Calculated properties

formula & space group & theory & remark & result \\
\hline
MgTiNi2Bi2 & #122 & PBEsol & doubtful: the gap is so narrow that the bands may be inverted & orientationally averaged effective hole mass (harmonic average) 0.611 m_0 \\
HfFe2Ge & #225 & r2SCAN & - & orientationally averaged effective hole mass (harmonic average) 0.328 m_0; G_VRH 124.7 GPa; Hill-averaged Young's modulus 313.5 GPa; c11 387.7 GPa; c12 128.2 GPa \\